monoclinic hafnium(IV) oxide, Zr dopant on a Hf site adjacent to a vacancy on the O sublattice, charge -1, spin 1/2, on the O site with 4 Hf at a mean 2.20 Å, about C1 symmetry, nucleus: Hf with 6 O at 2.05 to 2.25 Å, 3.36 Å from the atom with the most spin
functional: HSE
remark: hardly checked against measurements for such a metal; the orbital term is left out, and may be large; the isotropic part lacks core polarization
¹⁷⁷Hf HFC principal value A$_{ii}$ (lowest in magnitude): 33.6 MHz
¹⁷⁷Hf HFC principal value A$_{ii}$ (second largest in magnitude): 36.1 MHz
hafnium-177 hyperfine interaction tensor eigenvalue farthest from zero: 47.3 MHz